Calculated properties

Calculations on a Ga atom (bonded to 5 O at 1.88 to 2.11 Å) in amorphous oxide with a metal composition of In:Ga:Zn = 3:2:1 (defect-free, quenched sample 3) with HSE06 on r2SCAN geometries (remark: such values missed their lab check; a learned potential made the glass) yield a C_Q(⁷¹Ga) of 5.0 MHz.
With harmonic transition-state theory on RPBE//rev-vdW-DF2, we obtain for the reaction Ir(hfac)(CO)2* → Ir(CF3C(O)CC(CF3)O)(CO)2* + H* on Ir(211) precovered with 5.5 H per nm² (1.82 nm² cell, hfac: hexafluoroacetylacetonate) (remark: may be too fast, as any rise to the separated fragments isn't counted) a lg(k_fwd/s⁻¹) at 200 °C of -1.4, a lg(k_fwd/s⁻¹) at 300 °C of 1.2, a lg(k_fwd/s⁻¹) at 400 °C of 3.0 and a log10 γ (reaction probability per gas-phase collision with the surface, no blocking by the layer, 300 °C) of -15.7.
With HSE06 on r2SCAN geometries, we obtain for a Zn atom (bonded to 4 O; 3.83 Å from the defect) at an O vacancy holding two H (charge 0; as two H on metals; the missing O was bonded to 1 In and 3 Zn; nearest metals Zn at 1.8 Å, In at 1.8 Å, Zn at 2.2 Å, Zn at 2.7 Å and In at 3.2 Å) in amorphous InZnO_x (In/Zn = 1/2) (remark: such values missed their lab check; a learned potential made the glass) a ⁶⁷Zn quadrupolar coupling constant C_Q of -15.6 MHz.
Calculations on a Zn atom (neighbours O at 1.96, 2.07 and 2.09 Å; H at 1.82 Å; nearest metal Zn at 2.66 Å; 1.48 Å from the defect) at an O vacancy holding one H (charge 0; as H on metal; the missing O was bonded to 4 Zn; nearest metals Zn at 1.5 Å, Zn at 1.6 Å, Zn at 1.8 Å, Zn at 2.4 Å and Zn at 3.5 Å) in amorphous GaZnO_x (Ga/Zn = 1/2) with HSE06 on r2SCAN geometries (remark: not checked against measurements; a learned potential made the glass; the isotropic part lacks core polarization; this form is never the stable one in HSE06) yield a ⁶⁷Zn isotropic hf coupling of 83.3 MHz, a principal value of A(⁶⁷Zn) with the smallest magnitude of 72.2 MHz, a ⁶⁷Zn hyperfine coupling Ayy (intermediate-magnitude principal value) of 78.7 MHz and a zinc-67 principal hyperfine parameter A of largest magnitude of 99.0 MHz.
With r²SCAN, we obtain for amorphous indium tin oxide (In:Sn = 5:1 in atomic ratio) with interstitial hydrogen (charge +1, as a hydroxyl whose O is bonded to Sn at 2.08 Å, In at 2.18 Å, In at 2.64 Å, with the next O 1.64 Å from H) (remark: a learned potential made the glass; this method's wavenumbers just missed their lab check) a ν_O-H (harmonic) of 3003 1/cm, an O–H bond distance of 0.999 angstrom and a q_Bader(H) of 0.60 e.
Calculations on cubic RuSi [Pm3̄m] (under a constant hydrostatic tension of 2 GPa, in shear on (110) along [001], other stresses relaxed, stress and strain counted from the hydrostatic state) with r²SCAN yield an ε⊥ (normal to the slip plane) at shear strain γ = 1.4% of 0.0 %, an ε⊥ (normal to the slip plane) at shear strain γ = 3.5% of 0.0 %, an ε⊥ (normal to the slip plane) at shear strain γ = 7% of 0.3 % and an ε⊥ (normal to the slip plane) at shear strain γ = 10.5% of 1.0 %.
Calculations on Os migration by the vacancy mechanism in Ti [P63/mmc] (on Ti's site, paired with a vacancy of Ti) with optB86b-vdW on r2SCAN geometries (remark: the same calculation in r2SCAN missed its lab check on differences between solutes; a lower path may be missing) yield an activation energy of diffusion with equilibrium vacancies of 2.77 eV and an activation energy for diffusion with a frozen-in vacancy concentration of 0.59 eV.
With rev-vdW-DF2, we obtain for an ordered monolayer of the thiol C18H38S (R-SH → RS* + H*, R = octadecyl, H* on a surface anion) on Al₂O₃(11̄02) (α phase, clean surface) (2.74 molecules per nm², 2 per cell) (remark: this kind of calculation missed its lab check; such tilts were far too large) a mean tilt angle θ of the tails relative to the surface normal of 60.5 °.
With r2SCAN+rVV10, we obtain for a single antimony atom on the (100) face of silver (remark: this method missed its lab check on barriers) an Ed (hopping, easiest direction) of 0.772 eV and an adatom–surface atom exchange barrier, Eex of 0.712 eV.
With HSE06-D3(BJ)//r2SCAN+rVV10 with a ωB97M-V cluster correction, we obtain for the reaction O-Ta(NMe2)2(OH)2* + H2O → O-Ta(NMe2)(OH)3* + HNMe2 (co-reactant's ligand exchange; following O-H* + Ta(NMe2)5 → O-Ta(NMe2)4* + HNMe2 and then O-Ta(NMe2)4* + H2O → O-Ta(NMe2)3(OH)* + HNMe2 and then O-Ta(NMe2)3(OH)* + H2O → O-Ta(NMe2)2(OH)2* + HNMe2; the grafted Ta is bonded to one O and one OH of the surface) on OH-terminated α-cristobalite SiO₂(101) with 4.9 OH nm⁻² as single silanols (1.63 nm² cell) (remark: not checked against measurements) a binding energy of the reactant to the surface (negative if bound) of -0.72 eV, a net energy change from isolated reactants to isolated products of -0.09 eV, a ΔE (separated reactants → adsorbed products, before desorption) of -1.47 eV and a desorption energy of the gas-phase product of 1.38 eV.
With HSE06 at r2SCAN's lattice, we obtain for the point defect Na_Ga in wurtzite GaN (charge -1, Cs but nearly C3v symmetry, local vibrational mode: the 3rd highest of 8, mostly of atoms other than the defect's Na) (remark: may lie within the host's longitudinal optical band) a harm. freq. of 768 1/cm.
With r2SCAN on HSE06 geometries, we obtain for the Nb_Hf–Y_Hf pair in monoclinic HfO₂ (charge +1, spin 1/2, about C1 symmetry, nucleus: O with 3 Hf at 2.06 to 2.17 Å, 2.62 Å from the atom with the most spin) (remark: in a test radical the isotropic part was over 25% off the all-electron value) an isotropic ¹⁷O hyperfine constant A_iso of -20.2 MHz and a ¹⁷O dipolar hyperfine coupling T (A∥ = a_iso + 2T) of -18.8 MHz.
Calculations on the reaction Ru(MeCp)2* → Ru(cyclo[C(CH2)CHCHCHCH])(MeCp)* + H* on Ru(0001) precovered with 10.1 H per nm² (1.59 nm² cell) with optB88-vdW//rev-vdW-DF2 (remark: the same calculation in rev-vdW-DF2 missed its lab check on clean surfaces' barriers; the search may have missed a lower arrangement of the layer; any barrier to entering the layer is left out) yield an ETS relative to the gas-phase reactant of -0.45 eV.
With DD-RSH-CAM, we obtain for Nb on Zr's site in ZrO2 [Pca21] a minimum Nb–O interatomic distance in charge state -4 of 2.11 angstrom, an off-center distance of the Nb dopant, charge state -4 of 0.61 angstrom, a minimum Nb–O interatomic distance in charge state -5 of 2.08 angstrom and an off-center distance of the Nb dopant, charge state -5 of 0.65 angstrom.
With r2SCAN on r2SCAN+rVV10 geometries, we obtain for a free-standing (100) film of 6 cation layers cut from polar orthorhombic (Pca21) Hf0.5Zr0.5O2 (polar axis c, Hf and Zr in alternate planes, with 1 × (O replaced by 2 Cl) on each face per 26 Å² cell) (remark: not checked against measurements) a vacuum level step across the film (positive-polarization side minus negative-polarization side) of -0.55 eV.
Calculations on Mn substituting for Al at the coincidence interface of RuAl(110) with N-terminated TiN(111) (one solute atom per 1.64 nm², matched at 13:21 surface cells, rotated by 11.3°, TiN strained by 1.7% and -1.2%) with GGA-PBEsol (remark: the same calculation in r2SCAN missed its lab check; an idealized interface, with no sites tried inside the TiN) yield a Rice-Wang strengthening energy per solute atom (positive = strengthening, negative = embrittling), solute remaining on the RuAl surface of -0.11 eV.
Calculations on an O atom (bonded to 2 In and 1 Ga; 3.43 Å from the defect) at interstitial H (charge -1; as a hydroxyl; nearest metals In at 2.5 Å, In at 2.6 Å, In at 2.7 Å, In at 2.7 Å and In at 3.0 Å) in amorphous oxide with a metal composition of In:Ga:Zn = 10:1:1 with r²SCAN (remark: not checked against measurements; a learned potential made the glass; it may ionize in a larger cell; metals trap two of the electrons, and in HSE06 such forms are almost never as stable as charge +1; includes a lasting rearrangement of the glass; without the cell's charged background, about 0.2 eV higher per unit of positive charge; with the core hole its sign may differ) yield an initial-state O 1s binding energy relative to the average for oxygen in the defect-free film of -0.15 eV and an initial-state ΔBE(O 1s) vs. the same atom without the defect of -0.14 eV.
Calculations on the Σ5 (310)[001] symmetric tilt coincidence-site-lattice boundary in CsCl-type RhAl with Mg occupying the Rh site (one solute atom per 0.84 nm²) with r²SCAN (remark: not checked against measurements) yield an E_seg,min (from a substitutional site in bulk RhAl, negative if bound) of -1.66 eV.
With BEEF-vdW on rescaled rev-vdW-DF2 geometries, we obtain for interstitial phosphorus just below the palladium (111) surface (1.7 P atoms/nm², most stable site up to 2.15 Å deep) (remark: the same calculation in rev-vdW-DF2 missed its lab check on pure metals) an absorption energy of P relative to PH₃(g) − 3/2 H₂(g) (negative = exothermic) of -2.16 eV and an energy relative to the adsorbed state P* of -0.44 eV.
Calculations on Hf₀.₅Zr₀.₅O₂ (polar orthorhombic Pca2₁) doped with Y on 12.5% of the cation sublattice and charge-balanced by vacancies on 3.12% of O sites ((001) film at 0% biaxial strain, one quasi-random Hf14Zr14Y4O62 cell, lowest unconstrained path found for polarization reversal in 32 formula units) with r²SCAN (remark: not checked against measurements) yield an energy barrier for polarization reversal of 61.4 meV per formula unit.
With rev-vdW-DF2 with HSE06 band edges, we obtain for Cd on Mg's site in MgZnO2 [Pmc21] (an ordered alloy, with the pure elements as reservoirs) (remark: not checked against measurements) a ΔHf (EF = E_VBM + Eg/2) of 3.71 eV and a lowest-formation-energy charge state at midgap of 0.00 e.
With r2SCAN+rVV10, we obtain for the band of the C-H stretch of CH3 bonded to Si and W (mixed with the antisymmetric C-H stretch of CH3 bonded to N; the higher in wavenumber of 2 such; 2 modes per cell) at the reacting site after the step SiMe3(NMe2) → SiMe3* + NMe2* on clean W(110) (1.1 nm² cell) (remark: the product may have lower forms) an avg. bond length (stretching bonds) of 1.094 angstrom, a k∥ (Cartesian, interatomic, along the bond) of 30.2 eV/Å² and a participation of the named motion in the band of 76 %.
Calculations on (Zn, La) co-substituted perovskite BaTiO₃ (1 Zn on Ti sites and 2 La on Ba sites per 8 formula units) (lowest arrangement found, stress-free, space group Cm, pseudocubic axes a ≤ b ≤ c, single domain at 0 K and fixed strain) with LDA (remark: the same calculation in r2SCAN+rVV10 missed its lab check; the cell is polar, so this may be a frozen ferroelectric's response) yield a large-signal εr (E ∥ a, ±1 MV/cm) of 171, a P_ind at 1 MV/cm along the less polarizable of +a and −a of 13.40 μC cm⁻², an energy storage density (ESD) at 1 MV/cm in the stiffer of the ±a directions of 4.99 J/cm³, an induced polarization along the a axis at 1 MV/cm for the softer field polarity of 16.78 μC cm⁻² and a stored energy density at 1 MV/cm along a (softer field polarity) of 5.36 J/cm³.
Calculations on the etch step CCl4(g) → CCl3 (on 1 Ru) + Cl (on 1 Ru), where the CCl3 is held only through its Cl, with no bond from its C to the surface (CCl4 breaking its C-Cl bond) on clean RuAl(110) surface (1.00 nm² cell) with rev-vdW-DF2//r2SCAN+rVV10 (remark: not checked against measurements; its electronic state is in doubt; r2SCAN+rVV10's magnetism here may be an artefact) yield a reaction energy ΔE for the same dissociation step (most stable product found relative to the isolated reactants, possibly bonded differently than in the equation) of -2.72 eV.